Simulation summary

formula, space group, case, theory, remark, result
diamond cubic Si, Fd-3m, "Pt on Si's site next to Sn on Si's site, net spin 0 μB at charge +2 and 1 μB at charge +1", r2SCAN, one charge would lose its carrier to a band; from an extrapolated curve; such values missed their lab check, "relaxation energy in charge state +1, from the equilibrium geometry of charge state +2 0.11 eV; Huang-Rhys parameter for charge state +1, from the relaxed geometry of charge state +2 7.7"
"SnSSe (Se-Sn-S upward) on HfSe2, AbC AcB stacked heterobilayer", -, "sites labeled bottom to top, uppercase for anions and lowercase for cations, strained to the same lattice parameter", r2SCAN+rVV10, not checked against measurements, VBM at Γ relative to the vacuum level above -6.162 eV; share of the VBM partial charge density in layer 1 from the bottom 99 %; share of the VBM partial charge density in layer 2 from the bottom 1 %; E_CBM(M) − E_vac (top side) -5.399 eV; layer 1 character of the conduction-band minimum (bottom layer = 1) 3 %; layer 2 character of the conduction-band minimum (bottom layer = 1) 97 %
a free-standing (010) film of 6 cation layers cut from polar orthorhombic (Pca21) Hf0.5Zr0.5O2, -, "polar axis c, Hf and Zr in alternate planes, 2×1 cell, bare, doped with 2 La for Hf and 1 O vacancy per 53 Å² cell, dopants in the outermost cation layer", r2SCAN+rVV10, not checked against measurements; includes a lasting rearrangement of the host; the k-mesh can miss a band edge, "ionization potential (IP) at the face nearest the dopants 5.86 eV; IP (far surface) 8.07 eV; electron affinity (E_vac − EC), near-dopant face 1.80 eV; electron affinity χ on the far side of the film 4.00 eV; calculated band gap Eg (counting any surface states) 4.07 eV"
subsurface H interstitial at the Al-terminated Al3Ti(110) surface, -, "7 H* per cell, areal density 10.0 nm⁻², weakest-binding one moved to its minimum-energy site 2.15–5 Å under the surface, other H* staying adsorbed", rev-vdW-DF2, this method missed its lab check on pure metals, energy difference ΔE with respect to H at the surface adsorption site 0.34 eV
Ni2Si, Pnma, iridium at an interstitial site (Ir_i), PBEsol on r2SCAN geometries, "not checked against measurements; the whole cell distorts, so it may depend on the cell's size; it pushes an atom of Ni off its site", E_sol(Ir) vs. bulk Ir 3.16 eV
Al3Ru2, I4/mmm, "vacancy-mediated silicon diffusion, substituting for Al, as a complex with a vacant Al site", r2SCAN, not checked against measurements, "vacancy–solute binding energy, positive for attraction 0.16 eV"
wurtzite ZnO(0001) capacitor with short-circuited Ta(110) electrodes, -, "8 cation planes thick, bcc Ta strained to fit the film, single domain, at the interface that the polarization points away from", r2SCAN+rVV10, not checked against measurements; an electrode reconstructed; an interface reacted, d(outermost film cations–first electrode plane) 2.44 Å; corrugation of the electrode plane nearest the film 0.31 Å; QTAIM charge per unit area on the closer half of the electrode 13.54 e/nm²; mean O Bader charge (outermost O sites of the film) -1.31 e; height of the film's outermost O atom relative to its last cation plane 2.77 Å
zinc-blende AlP, F-43m, lithium substitutional on aluminum (Li_Al), DD-RSH-CAM, -, "shortest Li–P bond length, q = -2 2.36 Å; off-center displacement of Li (charge state -2) 0.05 Å"
zinc-blende ZnS, -, carbon substitutional on zinc (C_Zn), r2SCAN, -, "local magnetic moment on the C atom in charge state -1, within its PAW sphere 0.40 Bohr magnetons"
bare tungsten (110) substrate, -, "band of the symmetric W-O stretch of O bonded to Mo and two W (mixed with the Mo-O stretch of O bonded to Mo and two W; one mode per cell) at the reacting site after the step MoO2Cl2 → MoO2Cl* + Cl*, 1.1 nm² per periodic cell", PBEsol, not checked against measurements; the product may have lower forms, infrared band strength per cell for out-of-plane polarisation 1.1 km/mol
cubic Sc2O3, -, "nitrogen–zirconium defect pair (N_O–Zr_Sc), charge -2, on the Sc site with 6 O at 2.08 to 2.16 Å, atom: Zr with 5 O at 2.08 to 2.38 Å and 1 N at 2.10 Å, part of the defect", r2SCAN, -, ground-state Bader charge of Zr 1.95 e
a-InGaZnO (In:Ga:Zn = 2:1:1), -, "In atom (bonded to 5 O; 3.11 Å from the defect) at an O vacancy with one H 2.6 Å away (charge -1; as H on metal; the missing O was bonded to 3 In; the metals nearest to the vacant site are In at 1.7 Å, In at 1.8 Å, In at 2.3 Å, In at 3.1 Å and Ga at 3.4 Å)", r2SCAN, "such values missed their lab check, which had only other elements; a learned potential made the glass; it may ionize in a larger cell; metals trap two of the electrons, and in HSE06 such forms are almost never as stable as charge +1; the sign means little, as η is near 1", ¹¹⁵In quadrupolar coupling constant C_Q 185 MHz; asymmetry ηQ of the quadrupole coupling tensor 1
sapphire (Al2O3), -, "calcium–yttrium defect pair (Ca_Al–Y_Al), most stable configuration of each charge state", DD-r2SCAN, the supercell may bias an open shell's anisotropy; not checked against measurements, lowest eigenvalue of the elastic dipole tensor in charge state 0 (positive for lattice expansion) 28.0 eV; second-largest principal component of the elastic dipole tensor for charge state 0 (positive if the defect expands the lattice) 46.8 eV; largest eigenvalue of the defect force-dipole tensor at charge 0 (positive when the defect expands the lattice) 52.3 eV
a-InGaZnO (In:Ga:Zn = 5:1:6), -, "O atom (bonded to 1 In and 3 Zn; 2.95 Å from the defect) at an O vacancy holding one H (charge -1; as H on metal; the missing O was bonded to 1 In, 1 Ga and 2 Zn; nearest metals Ga at 1.5 Å, Zn at 1.9 Å, In at 2.0 Å, Zn at 2.7 Å and Zn at 2.8 Å)", r2SCAN, "such values missed their lab check; a learned potential made the glass; it may ionize in a larger cell; metals trap two of the electrons, and in HSE06 such forms are almost never as stable as charge +1", ¹⁷O quadrupole coupling C_Q (eQV_zz/h) -0.69 MHz; asymmetry ηQ of the quadrupole coupling tensor 0.73
amorphous InGaO_x (In/Ga = 3/1), -, "In atom (bonded to 6 O at 2.08 to 2.52 Å), quenched structure 7, no defects", HSE06 on r2SCAN geometries, "such values missed their lab check, which had only other elements; a learned potential made the glass", ¹¹⁵In quadrupolar coupling constant C_Q -151 MHz
Ru on the Si site at the (114)[1-10] symmetric tilt grain boundary in C11b WSi2, -, "most energetically favourable site, 1 impurity atom per 0.82 nm²", r2SCAN, -, d_min(Ru-Si) at the Ru solute 2.25 Å; d_min(Ru-W) at the Ru solute 2.68 Å; net Bader charge of the Ru solute -1.32 e; Ru solute Voronoi volume 13.2 Å³
TiSi2, P6222, "cleavage along the (01-12) plane, C40, cut across a 0.44 Å spacing, both faces Si-terminated with 1 and 2 Si per cell in the outer layers", r2SCAN, r2SCAN probably overstates the clean faces' magnetism, decohesion energy without relaxation at a separation of 1.4 Å beyond the equilibrium interplanar spacing 3.335 J/m^2; decohesion energy without relaxation at a separation of 1.9 Å beyond the equilibrium interplanar spacing 3.929 J/m^2; decohesion energy without relaxation at a separation of 2.6 Å beyond the equilibrium interplanar spacing 4.289 J/m^2; decohesion energy without relaxation at a separation of 3.6 Å beyond the equilibrium interplanar spacing 4.485 J/m^2; unrelaxed W_sep at large separation 4.591 J/m^2
HfO2/SiO2 bilayer on (110) silicon, -, "O vacancy (charge 0; 0.9 Å into the amorphous HfO2 from the SiO2/HfO2 interface nearest the channel's upper face; nearest its centre are Hf at 1.9 Å, Hf at 2.1 Å and Hf at 2.1 Å) in a stack", PBEsol on HSE06 geometries, atoms' shifts narrowly missed their lab check; one small model of the interface, "defect-induced O 1s core-level binding energy shift (initial-state approximation, mean of 2 atoms at 2.9 Å from the defect centre) 0.02 eV; initial-state O 1s core-electron binding energy shift (ΔCEBE) induced by the defect on one atom lying 3.0 Å from its centre, the lower in value of 2 classes at that radius -0.01 eV; initial-state O 1s core-electron binding energy shift (ΔCEBE) induced by the defect on one atom lying 3.0 Å from its centre, the higher in value of 2 classes at that radius 0.08 eV; defect-induced Hf 4f BE shift in the initial-state approximation (one atom, 3.1 Å from the defect center) -0.11 eV; defect-induced O 1s core-level binding energy shift (initial-state approximation, mean of 2 atoms at 3.3 Å from the defect centre) 0.03 eV; defect-induced Si 2p BE shift in the initial-state approximation (one atom, 3.6 Å from the defect center) 0.02 eV"
monoclinic HfO2, P21/c, "Tc on Hf's site, charge -2, spin 1/2, about C1 symmetry, nucleus: Hf with 7 O at 2.03 to 2.27 Å, 3.13 Å from the atom with the most spin", PBEsol on HSE06 geometries, -, Voronoi atomic spin population ρ 0.001 electrons
TiAlN2, I41/amd, "S migration by the interstitial mechanism, at rest S takes a site of N and pushes that atom out, at the highest saddle for diffusion within the (001) plane, S next to 1 N and 1 Al, host N displaced off the lattice sites", r2SCAN, -, "S vibrational energy ħω (lowest of three modes, frozen host lattice) 48 meV; second-lowest of the three local vibrational mode energies of S (host atoms fixed) 54 meV; ħω_max of the three S modes (fixed host) 66 meV"
baddeleyite (ZrO2), -, "manganese substitutional on zirconium (Mn_Zr), net spin moment: 4 μB for charge +1, 3 μB for charge 0", HISS, the spin is unsure; the host also self-traps holes; such values missed their lab check, vertical photoionization energy for hole emission from charge state +1 2.53 eV
ZrSi2, Cmcm, "gallium substitutional on silicon (Ga_Si), most favorable crystallographically distinct site, rich conditions limited only by the pure elements or spontaneous vacancies, no other intermetallics or compounds included", RPBE on r2SCAN geometries, not checked against measurements, "defect formation energy of dissolved Ga, Zr-rich chemical potentials, bulk Ga reference -0.89 eV; defect formation energy of dissolved Ga, Si-rich chemical potentials, bulk Ga reference -0.06 eV"
β-Si3N4(0001) with 6.0 NH2 and 6.0 NH per nm², -, "band of the N-H stretch of hydrogen-bonded NH bonded to two Si (the lower in wavenumber of 2 such; one mode per cell) at the reacting site after the step N-H* + SiCl4 → N-SiCl3* + HCl, 1.5 nm² cell", rev-vdW-DF2, not checked against measurements; the product may have lower forms, infrared band strength per cell for out-of-plane polarisation 150 km/mol
TiN, Fm-3m, "ordered alloy with Cl substituting for 1 of 8 N atoms, neutral Ti8N7Cl cell of symmetry Fm-3m", PBEsol, -, average lattice constant a (per host unit cell) 4.309 Å
dissociation of adsorbed N2H4 into adsorbed NH2NH and H on Rh(100), -, -, RPBE//rev-vdW-DF2, not checked against measurements, reaction energy with each species adsorbed separately -0.23 eV
Mn-doped Σ7 (321)[-111] symmetric tilt grain boundary of bcc Mo, -, "substitutional at Mo site, 2.69 solute atoms/nm²", r2SCAN, the solute changed the boundary's structure; the functionals differ on the solute's moment, local magnetic moment on the Mn solute 2.65 Bohr magnetons
oxygen vacancy (V_O) in the vicinity of the Al2O3/GaN(0001) interface, -, "2.9 Å into the amorphous Al2O3 from interface 2, the N face, (000-1), of GaN against Al2O3, total charge +1, reaction: H in the O vacancy → the vacancy + H on a nearby anion", HSE06, one path at one site in one model; not checked against measurements, forward activation energy 2.33 eV
scission of surface-bound CHCH(CH)O into surface-bound CHCHO and CH on Ir(100), -, -, r2SCAN+rVV10//rev-vdW-DF2, not checked against measurements, reaction energy with each species adsorbed separately -1.51 eV
NbSi2, P6222, "Ni migration by the vacancy mechanism, on Nb's site, paired with a vacancy of Nb", PBEsol on r2SCAN geometries, not checked against measurements; an upper bound; activation energies built on it missed their lab check, "migration barrier Em (∥ [001]) 4.61 eV; upper bound on the 3D migration barrier 4.77 eV; highest saddle-point energy for solute jumps, relative to the most stable solute–vacancy pair 2.65 eV"
inward diffusion of B on Mo/Si-terminated MoSi2 (110) (tetragonal), -, "θ_B = 1.9 atoms/nm², lowest surface minimum → lowest subsurface minimum ≤ 2.15 Å deep", BEEF-vdW + harmonic transition-state theory on rescaled rev-vdW-DF2 geometries and vibrations, not checked against measurements; the highest saddle may be that of a move along the surface; the saddle leads to a state with a displaced host atom, lg(k/s⁻¹) at 200 °C 10.3; lg(k/s⁻¹) at 300 °C 10.8; lg(k/s⁻¹) at 400 °C 11.1
Re, P63/mmc, substitutional gallium (Ga_Re), r2SCAN, not checked against measurements, E_sol(Ga) vs. bulk Ga 0.25 eV
Si4O5N2-on-silicon system with (001) substrate orientation, -, Si atom (bonded to 3 O at 1.59 to 1.84 Å and 1 N at 1.67 Å; 2.8 Å from the defect's centre; 2.2 Å into the amorphous Si4O5N2 from the interface) at an O vacancy (charge +1; spin moment 1 μB; 4.7 Å into the amorphous Si4O5N2 from the interface) in a stack, r2SCAN ΔSCF on HSE06 geometries, atoms' shifts narrowly missed their lab check; one small model of the interface; the mean of any spin-split line; atoms move off their sites; a bond of the stack has broken; the frozen core made Si's shifts 12% too large in test molecules, XPS binding-energy shift of Si 2p from the same atom's defect-free value 0.82 eV